Q: What does r2SCAN ΔSCF on r2SCAN+rVV10 geometries give for a Mo atom (in Cl2MoO2; bonded to 2 O and 2 Cl, and to Ge of the surface) of reacted MoO2Cl2 (inserted into a surface Ge-Ge bond) on Ge(100)-(2×1), with one H on each dimer atom (coverage 0.78 per nm²) (remark: not checked against measurements; other products may be lower; less sure for a transition metal in a compound)?
A: The molybdenum 3d5/2 binding-energy shift due to initial-state effects, relative to Mo bonded to 2 O and 2 Cl in an isolated MoO₂Cl₂ molecule is -0.83 eV.

Task: estimate the r2SCAN ΔSCF on r2SCAN+rVV10 geometries result for a Mo atom (bonded to O and 4 Cl) of intact adsorbed MoOCl4 on Si(100)-(2×1) with two H atoms per dimer, one at each end (coverage 0.85 per nm²) (remark: not checked against measurements; partly dissociated, with a bond stretched by over 18%; at best metastable, as a reacted form is lower; a bond of the surface opens; about the mean of a spin-split line; less sure for a transition metal in a compound).
Answer: initial-state contribution to the Mo 3d5/2 XPS shift relative to Mo bonded to O and 4 Cl in the isolated MoOCl₄ molecule -3.42 eV